DFT results

| crystal | symmetry | case | method | remark | result |
|---|---|---|---|---|---|
| gaseous GeMe(OH)2 | - | name: dihydroxo(methyl)germanium | ωB97M-V without VV10//ωB97X-D3(BJ) | - | electric dipole moment 2.02 D |
| amorphous oxide of In and Ga in the atomic ratio 3:1 | - | Ga atom (bonded to 4 O; 3.47 Å from the defect) at an O vacancy (charge 0; the missing O was bonded to 3 In and 1 Ga; nearest metals Ga at 1.5 Å, In at 1.8 Å, In at 2.4 Å, In at 3.3 Å and Ga at 3.3 Å) | r2SCAN | such values missed their lab check; a learned potential made the glass | ⁷¹Ga C_Q 20.6 MHz; electric-field-gradient (EFG) asymmetry η 0.34 |
| (2×1) Si(100) with one chlorine atom chemisorbed on each atom of the surface dimers | - | etch step (*Si)2(*SiCl)SnCl + HCl(g) → (*Si)2SnCl2 + *SiHCl (HCl breaking the Sn-Si dimer bond; Sn in place of the reacting Si atom), 1.18 nm² slab model | transition-state theory on rev-vdW-DF2//r2SCAN+rVV10 | r2SCAN+rVV10 missed its lab check on barriers | log10 of the reaction rate per free site in s⁻¹ from the gas phase at 1 Torr and 25 °C -18.9; log10 of the reaction rate per free site in s⁻¹ from the gas phase at 1 Torr and 250 °C -9.6; log10 of the reaction rate per free site in s⁻¹ from the gas phase at 1 Torr and 600 °C -4.6; log10 of the elementary-step rate constant in s⁻¹ from the adsorbed state at T = 25 °C -12.5; log10 of the elementary-step rate constant in s⁻¹ from the adsorbed state at T = 250 °C -2.2 |
| wurtzite AlN | P63mc | migration of the gold interstitial, path: the lowest for long-range travel within one plane, charge +1 | r2SCAN | not checked against measurements | activation energy for migration under hydrostatic strain, volume change -1.5% 1.285 eV; activation energy for migration under hydrostatic strain, volume change +1.5% 1.207 eV; migration energy at -2% biaxial strain in the (001) plane 1.398 eV; migration energy at +2% biaxial strain in the (001) plane 1.114 eV; diffusion barrier for the most favourable orientation under uniaxial [100] loading, strain -1% 1.297 eV; diffusion barrier for the most favourable orientation under uniaxial [100] loading, strain +1% 1.235 eV |
| amorphous In-Ga-Zn-O (In:Ga:Zn = 2:2:1) | - | O atom (bonded to 3 In and 1 Ga; 3.77 Å from the defect) at interstitial H (charge +1; as a hydroxyl; nearest metals Ga at 2.4 Å, Ga at 2.4 Å, In at 2.9 Å, In at 3.1 Å and Ga at 3.1 Å) | HSE06 on r2SCAN geometries | such values missed their lab check; a learned potential made the glass; the sign means little, as η is near 1 | ¹⁷O quadrupolar coupling constant C_Q -3.16 MHz |
| the reaction CH3C(CH)O* + O* → CH3C(C)O* + OH* on Mo(321) | - | - | harmonic transition-state theory on r2SCAN+rVV10//rev-vdW-DF2 | the same calculation in rev-vdW-DF2 missed its lab check on barriers | log10 of the forward rate constant in s⁻¹ at 200 °C, per site at unit coverages 0.8; log10 of the forward rate constant in s⁻¹ at 300 °C, per site at unit coverages 2.9; log10 of the forward rate constant in s⁻¹ at 400 °C, per site at unit coverages 4.4; log10 of the reverse rate constant in s⁻¹ at 300 °C, per site at unit coverages 2.8 |
| homogeneous gas-phase silylation step SiH(CH3)3 + SiH4 → CH3Si(CH3)2SiH3 + H2 | - | - | ωB97M-V//ωB97X-D3(BJ) | - | κ_Eckart (highest TS, 100 °C) 1.8; κ_Eckart (highest TS, 200 °C) 1.4; κ_Eckart (highest TS, 300 °C) 1.3; κ_Eckart (highest TS, 400 °C) 1.2 |
| bare alpha-Al2O3 (0001) | - | C atom (in C3H5O2; bonded to 2 O and C) of reacted EtCOOH (split into C3H5O2 (on Al) and H (on O)), at a coverage of 0.73/nm² | r2SCAN on r2SCAN+rVV10 geometries | other products may be lower | net Bader charge of the carbon atom in the ground state 1.65 e |